BiLiPd in F-43m, no. 216; r2SCAN+rVV10; crystal density: 8.58 g cm⁻³; ΔE vs. competing phases: 67 meV/atom; E_coh: 3.26 eV/atom; DOS at the Fermi level: 0.45 per eV per atom
Br8ThZr in C2, no. 5; r2SCAN+rVV10; crystal density: 4.64 g cm⁻³; ΔE vs. competing phases: 56 meV/atom; E_coh: 4.15 eV/atom